Simulation summary

r²SCANh run on zirconium germanate (ZrGeO4) (I41/a, No. 88) finished: calculated minimum vertical gap between the valence and conduction bands = 5.73 eV, calculated band gap with SOC = 5.59 eV, calculated density = 6.07 g/cm³, E_compound − E_competing phases = -17 meV atom⁻¹